{"compound": "Rb₂HgSnTe₄", "space_group": "I-42m", "method": "HSE06 hybrid DFT", "calculated minimum vertical gap between the valence and conduction bands [eV]": 1.78, "crystallographic density Dx [g/cm^3]": 5.49, "E_hull (compound itself excluded from the hull) [meV per atom]": -6}
{"compound": "TmCo₄B", "space_group": "P6/mmm", "method": "r2SCAN meta-GGA", "bulk modulus K [GPa]": 174}
{"compound": "Mg₂GeO₄", "space_group": "Fd-3m", "system": "(100) facet", "method": "r2SCAN meta-GGA", "ionization potential [eV]": 7.69}
{"compound": "Al₂GeTe", "space_group": "I-42d", "system": "temperature: 300, mass of: Al, mass: 69.7", "method": "Boltzmann equation in r²SCAN+rVV10, with Al's mass set to 69.7", "off-diagonal share of the phonon thermal conductivity at 300 K from r2SCAN Boltzmann transport with one atomic species assigned a different mass [%]": 1.05, "four-phonon scattering fraction for heat-carrying modes at 300 K from the Boltzmann transport equation with r2SCAN and an altered atomic mass for one element [%]": 10.2, "κ-weighted median phonon MFP at 300 K with mass substitution on one element (Boltzmann transport, r2SCAN meta-GGA) [nm]": 124.0, "κL along a at 300 K (BTE, r2SCAN, one element's mass modified) [W m-1 K-1]": 14.04, "κl,b (300 K, BTE, r2SCAN, mass substitution on one element) [W m-1 K-1]": 14.04, "κL along c at 300 K (r2SCAN BTE, mass of one atomic species changed) [W m-1 K-1]": 13.43}